First-principles data

Mg6PdIn2 (P-62m) by PBEsol => bulk elastic modulus 47 GPa
orthorhombic Ta<sub>2</sub>ZrTiN<sub>4</sub> (No. 65) by PBEsol => bulk elastic modulus 320 GPa
tetragonal MnFe<sub>2</sub>ZnN (No. 123) by HSE06 => bulk elastic modulus 139 GPa
Cd2MgBeS2Se2 (Pm) by PBEsol => bulk elastic modulus 59 GPa
Ti2HfZn3 (P4/mmm) by PBEsol => bulk elastic modulus 127 GPa
ZrTiW (Imma) by PBEsol => bulk elastic modulus 160 GPa
tetragonal Cu<sub>2</sub>CoBr<sub>4</sub> (No. 121) by PBEsol => bulk elastic modulus 25 GPa
CaLaCdCu (F-43m) by LDA => bulk elastic modulus 55 GPa
monoclinic Zn<sub>2</sub>Sb<sub>2</sub>O<sub>7</sub> (No. 12) by PBEsol => bulk elastic modulus 75 GPa
orthorhombic W<sub>4</sub>MoC<sub>5</sub> (No. 38) by PBEsol => bulk elastic modulus 401 GPa
orthorhombic Mg<sub>2</sub>PdO<sub>4</sub> (No. 65) by MACE-MPA-0 (machine-learned potential) => bulk elastic modulus 103 GPa
cubic SrYAl<sub>4</sub> (No. 216) by HSE06 => bulk elastic modulus 65 GPa
tetragonal NiAu<sub>4</sub>Cu<sub>2</sub> (No. 139) by SevenNet-0 (machine-learned potential) => bulk elastic modulus 127 GPa
Tl2In2Br5Cl (P1) by PET-OMAD-S (machine-learned potential) => bulk elastic modulus 17 GPa
HfTi2Fe2OsAl6 (Cm) by PBEsol => bulk elastic modulus 165 GPa
tetragonal TaNbSi<sub>2</sub>P<sub>2</sub> (No. 99) by PBEsol => bulk elastic modulus 187 GPa